* Al₅W (P6₃22), substitutional Rh on the W site (RhW), 1 in 8: DFT (PBEsol) electronic density of states near the Fermi level (within about 0.4 eV) 0.227 states/eV per atom
* Ga₂Pd₂PtRh (Pmc2₁): hybrid DFT (HSE06) electronic density of states near the Fermi level (within about 0.4 eV) 0.330 states/eV per atom